orthorhombic Y$_{4}$Bi$_{3}$As (Cmmm)
functional: HSE
theoretical band gap in the presence of spin-orbit coupling: 0.00 eV

hexagonal FrHgAs (P6$_{3}$/mmc)
functional: r2SCAN+rVV10
theoretical band gap in the presence of spin-orbit coupling: 0.11 eV

monoclinic Y$_{2}$NiPt (P2$_{1}$/m)
functional: r²SCAN
theoretical band gap in the presence of spin-orbit coupling: 0.00 eV

trigonal BiPdPtO$_{6}$ (P$\bar{3}$1c)
functional: HSE
theoretical band gap in the presence of spin-orbit coupling: 0.00 eV

Cm2Tc2O7 (Fd-3m)
functional: r²SCAN
theoretical band gap in the presence of spin-orbit coupling: 1.36 eV

monoclinic Co$_{2}$PtNb$_{4}$Se$_{12}$ (C2/m)
functional: HSE
theoretical band gap in the presence of spin-orbit coupling: 0.00 eV

NiRuSb4 (P2/m)
functional: r²SCAN
theoretical band gap in the presence of spin-orbit coupling: 0.00 eV

tetragonal TaMnPt$_{6}$ (P4/mmm)
functional: r²SCAN
theoretical band gap in the presence of spin-orbit coupling: 0.00 eV

TiMnNi2Ir2Al2 (P-4m2)
functional: r²SCAN
theoretical band gap in the presence of spin-orbit coupling: 0.00 eV

monoclinic Tl$_{5}$Br$_{6}$ (C2/m)
functional: r2SCAN+rVV10
theoretical band gap in the presence of spin-orbit coupling: 0.00 eV

SrPt4Au8 (I4/mmm)
functional: r²SCAN
theoretical band gap in the presence of spin-orbit coupling: 0.00 eV

monoclinic Au$_{3}$SiP$_{7}$ (P2$_{1}$/m)
functional: r²SCAN
theoretical band gap in the presence of spin-orbit coupling: 0.00 eV

orthorhombic SrIrAl$_{4}$ (Pmma)
functional: r²SCAN
theoretical band gap in the presence of spin-orbit coupling: 0.00 eV

FeTa2S4 (P-3m1)
functional: r2SCAN+rVV10
theoretical band gap in the presence of spin-orbit coupling: 0.00 eV

K4Y3NpSe8 (R-3m)
functional: r2SCAN+rVV10
theoretical band gap in the presence of spin-orbit coupling: 0.89 eV

tetragonal TaMn$_{3}$Ni$_{12}$ (P4/mmm)
functional: r²SCAN
theoretical band gap in the presence of spin-orbit coupling: 0.00 eV

RhPdPtCu (P4mm)
functional: r²SCAN
theoretical band gap in the presence of spin-orbit coupling: 0.00 eV

cubic HfBi (P2$_{1}$3)
functional: r²SCAN
theoretical band gap in the presence of spin-orbit coupling: 0.00 eV

orthorhombic Hf$_{2}$As$_{2}$TeS (Imm2)
functional: HSE
theoretical band gap in the presence of spin-orbit coupling: 0.00 eV

Sc4Pt2CuAu (R-3m)
functional: r²SCAN
theoretical band gap in the presence of spin-orbit coupling: 0.00 eV

orthorhombic TaVRh (Amm2)
functional: r²SCAN
theoretical band gap in the presence of spin-orbit coupling: 0.00 eV

orthorhombic Ba$_{2}$AuIn$_{2}$ (Amm2)
functional: r²SCAN
theoretical band gap in the presence of spin-orbit coupling: 0.00 eV

Li4Ho3SbSe8 (R-3m)
functional: HSE
remark: 4f levels left out
theoretical band gap in the presence of spin-orbit coupling: 2.12 eV

AuInSn (F-43m)
functional: r²SCAN
theoretical band gap in the presence of spin-orbit coupling: 0.00 eV